Calculated properties

r2SCAN gives ruthenium-99 Mössbauer spectra of HfRu₄Sn₃ (I4/mmm, No. 139) a Ru Mössbauer isomer shift with respect to ruthenium metal of -0.66 mm/s, a quadrupole coupling eQV_zz at the Ru site of 0.05 mm/s, an EFG Vzz (Ru) of 0.68 ×10²¹ V/m² and an EFG asymmetry (Ru) of 0.53.
r2SCAN predicts that the 99Ru Mössbauer spectrum of Sc4RuPd3 (P4/mmm) has a Ru Mössbauer isomer shift with respect to ruthenium metal of -0.06 mm/s, a quadrupole coupling eQV_zz at the Ru site of 0.45 mm/s, an EFG Vzz (Ru) of 5.83 ×10²¹ V/m² and an EFG asymmetry (Ru) of 0.00.
r2SCAN predicts that the 99Ru Mössbauer spectrum of Sc3Zr3RuBi2 (P-62m) has a Ru Mössbauer isomer shift with respect to ruthenium metal of 0.35 mm/s, a quadrupole coupling eQV_zz at the Ru site of 1.13 mm/s, an EFG Vzz (Ru) of 14.6 ×10²¹ V/m² and an EFG asymmetry (Ru) of 0.00.
r2SCAN gives ruthenium-99 Mössbauer spectra of Sc₆RuRh (I4/mmm, No. 139) a Ru Mössbauer isomer shift with respect to ruthenium metal of -0.06 mm/s, a quadrupole coupling eQV_zz at the Ru site of 0.03 mm/s, an EFG Vzz (Ru) of 0.34 ×10²¹ V/m² and an EFG asymmetry (Ru) of 0.00.
r2SCAN gives ruthenium-99 Mössbauer spectra of Y₁₀RuAl₃ (P6₃/mmc, No. 194) a Ru Mössbauer isomer shift with respect to ruthenium metal of 0.34 mm/s, a quadrupole coupling eQV_zz at the Ru site of 0.84 mm/s, an EFG Vzz (Ru) of 10.9 ×10²¹ V/m² and an EFG asymmetry (Ru) of 0.00.
r2SCAN gives ruthenium-99 Mössbauer spectra of Sc₅RuPt₄ (P4/mmm, No. 123) a Ru Mössbauer isomer shift with respect to ruthenium metal of -0.12 mm/s, a quadrupole coupling eQV_zz at the Ru site of 0.37 mm/s, an EFG Vzz (Ru) of 4.81 ×10²¹ V/m² and an EFG asymmetry (Ru) of 0.00.
r2SCAN predicts that ruthenium-99 Mössbauer spectra of Ca₄Ni₂RuC₅ (C2/m, No. 12) has a Ru Mössbauer isomer shift with respect to ruthenium metal of -0.11 mm/s, a quadrupole coupling eQV_zz at the Ru site of -1.53 mm/s, an EFG Vzz (Ru) of -19.8 ×10²¹ V/m² and an EFG asymmetry (Ru) of 0.92.
r2SCAN gives the 99Ru Mössbauer spectrum of TaRuSi (Pnma) a Ru Mössbauer isomer shift with respect to ruthenium metal of -0.17 mm/s, a quadrupole coupling eQV_zz at the Ru site of 0.12 mm/s, an EFG Vzz (Ru) of 1.59 ×10²¹ V/m² and an EFG asymmetry (Ru) of 0.28.
r2SCAN predicts that ruthenium-99 Mössbauer spectra of Mg₃RuPd₂Ga₃ (P6̄2m, No. 189) has a Ru Mössbauer isomer shift with respect to ruthenium metal of -0.39 mm/s, a quadrupole coupling eQV_zz at the Ru site of 0.04 mm/s, an EFG Vzz (Ru) of 0.51 ×10²¹ V/m² and an EFG asymmetry (Ru) of 0.00.
r2SCAN predicts that the 99Ru Mössbauer spectrum of Mg3Ru2PdSn3 (P-62m) has a Ru Mössbauer isomer shift with respect to ruthenium metal of -0.66 mm/s, a quadrupole coupling eQV_zz at the Ru site of 0.50 mm/s, an EFG Vzz (Ru) of 6.43 ×10²¹ V/m² and an EFG asymmetry (Ru) of 0.00.
r²SCAN+rVV10 predicts that ruthenium-99 Mössbauer spectra of CsPbRuBr₆ (C2, No. 5) has a Ru Mössbauer isomer shift with respect to ruthenium metal of -0.71 mm/s, a quadrupole coupling eQV_zz at the Ru site of -1.43 mm/s, an EFG Vzz (Ru) of -18.5 ×10²¹ V/m² and an EFG asymmetry (Ru) of 0.11.
r2SCAN gives ruthenium-99 Mössbauer spectra of V₄RuRh₃ (Pmc2₁, No. 26) a Ru Mössbauer isomer shift with respect to ruthenium metal of 0.09 mm/s, a quadrupole coupling eQV_zz at the Ru site of 0.15 mm/s, an EFG Vzz (Ru) of 1.90 ×10²¹ V/m² and an EFG asymmetry (Ru) of 0.67.
r2SCAN gives ruthenium-99 Mössbauer spectra of BaLa₃Ru (Pmmm, No. 47) a Ru Mössbauer isomer shift with respect to ruthenium metal of 0.43 mm/s, a quadrupole coupling eQV_zz at the Ru site of 0.23 mm/s, an EFG Vzz (Ru) of 2.95 ×10²¹ V/m² and an EFG asymmetry (Ru) of 0.64.
r2SCAN gives ruthenium-99 Mössbauer spectra of LaRu (P6₃/mmc, No. 194) a Ru Mössbauer isomer shift with respect to ruthenium metal of 0.35 mm/s, a quadrupole coupling eQV_zz at the Ru site of 0.43 mm/s, an EFG Vzz (Ru) of 5.56 ×10²¹ V/m² and an EFG asymmetry (Ru) of 0.00.
r2SCAN gives ruthenium-99 Mössbauer spectra of Y₂RuPdAl₄ (Amm2, No. 38) a Ru Mössbauer isomer shift with respect to ruthenium metal of -0.13 mm/s, a quadrupole coupling eQV_zz at the Ru site of 0.43 mm/s, an EFG Vzz (Ru) of 5.61 ×10²¹ V/m² and an EFG asymmetry (Ru) of 0.29.
r2SCAN predicts that ruthenium-99 Mössbauer spectra of Ce₂CoRu₃ (R3̄m, No. 166) has a Ru Mössbauer isomer shift with respect to ruthenium metal of 0.08 mm/s, a quadrupole coupling eQV_zz at the Ru site of 0.85 mm/s, an EFG Vzz (Ru) of 11.0 ×10²¹ V/m² and an EFG asymmetry (Ru) of 0.77.
r2SCAN predicts that ruthenium-99 Mössbauer spectra of Y₂RuIr₃Ge₄ (P4̄m2, No. 115) has a Ru Mössbauer isomer shift with respect to ruthenium metal of -0.47 mm/s, a quadrupole coupling eQV_zz at the Ru site of 0.39 mm/s, an EFG Vzz (Ru) of 5.03 ×10²¹ V/m² and an EFG asymmetry (Ru) of 0.00.
r2SCAN gives ruthenium-99 Mössbauer spectra of NiRuSi₂ (P2₁, No. 4) a Ru Mössbauer isomer shift with respect to ruthenium metal of -0.39 mm/s, a quadrupole coupling eQV_zz at the Ru site of -0.14 mm/s, an EFG Vzz (Ru) of -1.77 ×10²¹ V/m² and an EFG asymmetry (Ru) of 0.65.
r2SCAN gives ruthenium-99 Mössbauer spectra of CoPtRuO₆ (P3̄1c, No. 163) a Ru Mössbauer isomer shift with respect to ruthenium metal of 0.07 mm/s, a quadrupole coupling eQV_zz at the Ru site of 0.34 mm/s, an EFG Vzz (Ru) of 4.42 ×10²¹ V/m² and an EFG asymmetry (Ru) of 0.00.
r2SCAN gives ruthenium-99 Mössbauer spectra of CuMnRuO₆ (C2/c, No. 15) a Ru Mössbauer isomer shift with respect to ruthenium metal of 0.21 mm/s, a quadrupole coupling eQV_zz at the Ru site of -0.41 mm/s, an EFG Vzz (Ru) of -5.28 ×10²¹ V/m² and an EFG asymmetry (Ru) of 0.02.
r2SCAN gives ruthenium-99 Mössbauer spectra of TaNi₂Ru (I4/mmm, No. 139) a Ru Mössbauer isomer shift with respect to ruthenium metal of 0.04 mm/s, a quadrupole coupling eQV_zz at the Ru site of -0.98 mm/s, an EFG Vzz (Ru) of -12.7 ×10²¹ V/m² and an EFG asymmetry (Ru) of 0.00.
r2SCAN gives ruthenium-99 Mössbauer spectra of Y₂RuRhAl (Imm2, No. 44) a Ru Mössbauer isomer shift with respect to ruthenium metal of 0.00 mm/s, a quadrupole coupling eQV_zz at the Ru site of -1.13 mm/s, an EFG Vzz (Ru) of -14.6 ×10²¹ V/m² and an EFG asymmetry (Ru) of 0.39.
r2SCAN predicts that ruthenium-99 Mössbauer spectra of K₂Cu₃RuF₁₂ (R3̄m, No. 166) has a Ru Mössbauer isomer shift with respect to ruthenium metal of -0.33 mm/s, a quadrupole coupling eQV_zz at the Ru site of -1.81 mm/s, an EFG Vzz (Ru) of -23.4 ×10²¹ V/m² and an EFG asymmetry (Ru) of 0.18.
r2SCAN gives ruthenium-99 Mössbauer spectra of CoRuGaGe (F4̄3m, No. 216) a Ru Mössbauer isomer shift with respect to ruthenium metal of -0.51 mm/s, a quadrupole coupling eQV_zz at the Ru site of 0.05 mm/s, an EFG Vzz (Ru) of 0.65 ×10²¹ V/m² and an EFG asymmetry (Ru) of 0.00.